Simulation summary

clean (0001) facet of Ru, (cyclopentadienyl)tris(dimethylamido)hafnium adsorbed on a full inhibitor layer of butanoic acid (bound by nPrCOOH → C4H7O2* + ½ H2; 6.3 per nm²), less one molecule per cell,, 1.57 nm² cell by r2SCAN+rVV10 → min. d(H···H) between adsorbate and inhibitor 2.20 Å, Hf height of the precursor above the pristine layer's top heavy atom 3.2 Å, Bader charge of the adsorbate 0.01 e
bare TiN(100) slab, tricarbonyl(trimethylenemethane)ruthenium adsorbed on a full inhibitor layer of 1-hexyne (bound by BuCCH → C6H9* + ½ H2; 5.6 per nm²), less one molecule per cell,, 1.78 nm² cell by r2SCAN+rVV10 → min. d(H···H) between adsorbate and inhibitor 2.30 Å, Ru height of the precursor above the pristine layer's top heavy atom 1.8 Å, Bader charge of the adsorbate -0.02 e